Simulation summary

molybdenum ruthenium nitride (MoRuN2) in #194, (11-20) slab, 4.3 Å film
functional: r²SCAN+rVV10
remark: doubtful: it includes the strain energy of another functional's geometry
surface energy σ: 2.5 J m⁻²

(11-20)-oriented In3P2As surface in #156, 8.4 Å film
functional: PBE
remark: doubtful: it includes the strain energy of another functional's geometry
surface energy σ: 0.5 J m⁻²

indium gallium zinc oxide (InGaZnO4) in #160, (11-20) slab, 6.6 Å film
functional: PET-MAD-S 1.6 (machine-learned potential)
surface energy σ: 1.2 J m⁻²

magnesium cadmium telluride (MgCd2Te3) in #44, (010) slab, 13.7 Å film
functional: PBEsol
surface energy σ: 0.3 J m⁻²

(010)-oriented Cd3Zn2S2Se3 surface in #8, 8.3 Å film
functional: PET-OMAD-S (machine-learned potential)
surface energy σ: 0.4 J m⁻²

Ni2B in I4/mcm, (101) surface, 6.4 Å film
functional: PBE
remark: doubtful: it includes the strain energy of another functional's geometry
surface energy σ: 2.2 J m⁻²

Co-Ag compound CoAg in #166, (11-20) slab, 8.1 Å film
functional: WC
remark: doubtful: it includes the strain energy of another functional's geometry
surface energy σ: 1.5 J m⁻²

PtPd2Ni3Si3 in Amm2, (010) surface, 5.2 Å film
functional: PBEsol
surface energy σ: 2.0 J m⁻²

Li-Ag-Sn compound Li2AgSn in #225, (110) slab, 8.9 Å film
functional: LDA
surface energy σ: 0.7 J m⁻²

(100)-oriented cristobalite-type BAsO4 surface in #82, 4.6 Å film
functional: PBE+D3
remark: doubtful: it includes the strain energy of another functional's geometry
surface energy σ: 1.3 J m⁻²

Fe-Ni compound Fe5Ni in #65, (010) slab, 6.0 Å film
functional: SevenNet-l3i5 (machine-learned potential)
surface energy σ: 2.4 J m⁻²

(100)-oriented ZrCuSiP surface in #129, 5.3 Å film
functional: LDA
remark: doubtful: it includes the strain energy of another functional's geometry
surface energy σ: 2.3 J m⁻²

LaRu2P2 in I4/mmm, (101) surface, 11.3 Å film
functional: PBE
remark: doubtful: it includes the strain energy of another functional's geometry
surface energy σ: 1.5 J m⁻²

(111)-oriented L12 LaPd3 surface in #221, 7.2 Å film
functional: PBE
remark: doubtful: it includes the strain energy of another functional's geometry
surface energy σ: 1.1 J m⁻²

AlVC2 in P63mc, (10-10) surface, 14.3 Å film
functional: MACE-MPA-0 (machine-learned potential)
surface energy σ: 1.7 J m⁻²

TiPt8 in I4/mmm, (001) surface, 5.9 Å film
functional: PBE
surface energy σ: 2.0 J m⁻²

Au4Ag in Immm, (001) surface, 22.1 Å film
functional: r²SCAN+D3(BJ)
remark: doubtful: it includes the strain energy of another functional's geometry
surface energy σ: 1.4 J m⁻²

(10-10)-oriented Ti3CN2 surface in #164, 10.5 Å film
functional: LDA
remark: doubtful: it includes the strain energy of another functional's geometry
surface energy σ: 3.5 J m⁻²

AuSn2 in Pbca, (001) surface, 5.9 Å film
functional: PET-OMAD-S (machine-learned potential)
surface energy σ: 0.5 J m⁻²

(11-20)-oriented Si2CGe surface in #160, 6.7 Å film
functional: SevenNet-l3i5 (machine-learned potential)
surface energy σ: 0.8 J m⁻²

Nb-W-Mo compound NbWMo in #42, (010) slab, 9.1 Å film
functional: PBE
surface energy σ: 2.8 J m⁻²

yttrium indium nitride (YInN2) in #123, (110) slab, 9.5 Å film
functional: PW91
remark: doubtful: it includes the strain energy of another functional's geometry
surface energy σ: 0.8 J m⁻²

(11-20)-oriented In2AlP2As surface in #156, 6.1 Å film
functional: LDA
remark: doubtful: it includes the strain energy of another functional's geometry
surface energy σ: 0.8 J m⁻²

titanium iridium oxide (TiIrO4) in #65, (010) slab, 6.5 Å film
functional: PBE
surface energy σ: 0.8 J m⁻²

Re in P63/mmc, (0001) surface, 11.2 Å film
functional: EAM (force field)
surface energy σ: 2.2 J m⁻²

titanium niobium oxide (TiNbO4) in #65, (100) slab, 13.2 Å film
functional: r²SCAN
surface energy σ: 0.8 J m⁻²

orthorhombic PtSi in Pnma, (010) surface, 5.4 Å film
functional: optB88-vdW
remark: doubtful: it includes the strain energy of another functional's geometry
surface energy σ: 1.6 J m⁻²

indium aluminum antimonide (In2AlSb3) in #156, (11-20) slab, 4.5 Å film
functional: r²SCAN
surface energy σ: 0.4 J m⁻²

tin oxide (SnO2) in #137, (100) slab, 10.8 Å film
functional: PBE
surface energy σ: 0.8 J m⁻²

(100)-oriented tetragonal ZrO2 surface, 7.2 Å film
functional: PW91
remark: doubtful: it includes the strain energy of another functional's geometry
surface energy σ: 1.0 J m⁻²
experiment: ZrO2 (tetragonal, P42/nmc): mean surface energy 0.9 J/m² (powder, nanostructure, surface enthalpy, nanocrystalline, area from XRD crystallite size, oxide melt solution calorimetry)

indium gallium sulfide (InGaS3) in #12, (001) slab, 14.0 Å film
functional: r²SCAN
surface energy σ: 0.8 J m⁻²

Pt-Al compound Pt2Al3 in #164, (10-10) slab, 3.6 Å film
functional: PBEsol
surface energy σ: 2.1 J m⁻²